crystal, symmetry, case, theory, remark, result, observed
N3NaSi2, Cmc21, -, "a photovoltaic cell's simulation (drift-diffusion, with HSE06's gap and AMSET on r2SCAN's bands)", -, power conversion efficiency under 520 nm laser illumination 0.00 %, -
antiperovskite CTi3Tl, -, (111) surface plane, r²SCAN, -, E_vac − EF 4.49 eV, -
Br2Cl2Te2, P1, -, HSE06, -, calculated band gap 2.04 eV, -
Ag2S3Si, Cmc21, "gap: HSE06, wavelength: 589, thickness: 500", "an independent-particle absorption spectrum (r2SCAN, shifted to HSE06's gap)", -, calculated absorption onset offset E_onset − Eg 0.50 eV; n at 589 nm 2.59; Δn at 589 nm 0.049, -
AlGaMn, Amm2, -, r²SCAN, -, rigidity modulus 66 GPa; Young's modulus of elasticity 159 GPa, -
Ge3LaRh, I4mm, -, r²SCAN, -, cell volume per atom 19.9 Å3/atom, -
Ge4La3Ni4, Immm, -, r²SCAN, -, bulk modulus K 103 GPa, -
GaNb3O9, C2/c, -, derived from G₀W₀@HSE06, -, ΔEg (G₀W₀ − HSE06) 1.19 eV, -
inverse spinel magnesium indium oxide, Imma, -, r²SCAN, -, rigidity modulus 59 GPa; Young's modulus of elasticity 156 GPa, -
InMg3, P63/mmc, -, r²SCAN, -, total magnetic moment per atom 0.00 μB per atom, -
nickelskutterudite (NiAs3), Im-3, -, "PBEsol+DMFT at 600 K with a fixed double counting, paramagnetic", -, calculated paramagnetic-phase band gap from dynamical mean-field theory 0.0 eV; DFT+DMFT mass enhancement factor 1.15; DMFT-calculated electronic heat capacity coefficient per f.u. 6.9 mJ/(mol K²); largest unscreened (instantaneous) local moment along one axis within DMFT 1.03 μ_B; largest dynamically screened local magnetic moment along a single axis in the paramagnetic phase (DMFT) 0.11 μ_B, -
Ba2CoGe2O7, C2/c, -, r2SCAN+U, -, mass density 5.12 g/cm3; energy above the convex hull of competing phases 6 meV atom⁻¹, -
Ti5Co, Cmcm, "(001) surface, no spin", r²SCAN, -, E_surf 2.12 J/m2, -
MgVP4O12, C2/c, -, HSE06, -, calculated minimum vertical gap between the valence and conduction bands 3.92 eV; mass density 2.95 g/cm3; energy above the convex hull of competing phases 9 meV atom⁻¹, -
Ca2CrO4, Pna21, -, r2SCAN+U, -, energy of the lowest non-altermagnetic order relative to the lowest altermagnetic order -0.3 meV per magnetic atom, -
rock-salt scandium mononitride, Fm-3m, -, r²SCAN, -, mass density 4.30 g/cm3; atomisation energy per atom 6.59 eV per atom, "density 4.21 g/cm³ (cubic, theoretical (fully dense) density), cohesive energy 6.7 eV per atom (rock-salt)"
Li6PdZn2, R-3m, (21-31) surface, r²SCAN, -, E_vac − EF 2.74 eV, -
ilmenite-type sodium niobium oxide, -, -, derived from the RPA on formation and cohesion (on r2SCAN's orbitals), -, RPA-calculated energy of formation per atom of oxygen -4.43 eV, -
Lu2PbS4, Pnma, -, HSE06, -, calculated band gap 2.85 eV, -
Cl6Mg2Pb, P-31m, -, AFQMC on cohesion (with the RPA's size correction), -, E_coh (AFQMC) 3.505 eV per atom; relative correlation contribution to the cohesive energy 30 %, -
C4N4S3, P21/m, -, r2SCAN+rVV10, -, rigidity modulus 9 GPa; Young's modulus of elasticity 22 GPa, -
S3Sc4Si, Cmmm, spin polarization neglected, r²SCAN, -, mass density 3.42 g/cm3; atomisation energy per atom 5.51 eV per atom; DOS at EF 0.361 per eV per atom, -
O7W2Y2, C2/m, -, r2SCAN+U+rVV10, the magnetic order is undecided, largest local moment 1.44 μ_B; net magnetization 0.00 T; energy gain of the FM state over the most stable alternative spin configuration -10 meV per magnetic atom, -
MnCuGa, P63/mmc, -, r²SCAN, -, largest local moment 3.85 μ_B; net magnetization 0.00 T; abs((N_↑ − N_↓)/(N_↑ + N_↓)) at EF 0.00 %; energy gain of the FM state over the most stable alternative spin configuration -34 meV per magnetic atom, -
AlAsGa2Te3, Cm, -, r2SCAN+rVV10, -, cell volume per atom 28.4 Å3/atom, -
B6C3Th2Y, P6/mmm, -, the RPA on the volume (on r2SCAN's orbitals), -, RPA atomic volume 11.76 Å3/atom, -
tetragonal diiron boride, I4/mcm, -, PBEsol, -, PBEsol-calculated μ_0M_s 1.56 T, -
Ba5OS4, R-3m, -, HSE06, -, calculated band gap 3.11 eV, -
Cd2MnTe3, P3m1, -, r²SCAN, -, mass density 5.40 g/cm3; energy above the convex hull of competing phases 6 meV atom⁻¹; atomisation energy per atom 2.60 eV per atom, -
Co2Fe8Ge, C2/m, -, r²SCAN, -, rigidity modulus 82 GPa; Young's modulus of elasticity 213 GPa, -
Be3Se4Zn, I-42m, -, AFQMC on the volume (with the RPA's size correction), -, AFQMC atomic volume 18.32 Å3/atom; AFQMC volume correction -0.9 %; AFQMC bulk modulus 79.7 GPa, -
AlNi2Ta, Fm-3m, -, r²SCAN, -, energy released on N2 uptake 6.26 eV per molecule; first-step N2 uptake by mass 0.9 %, -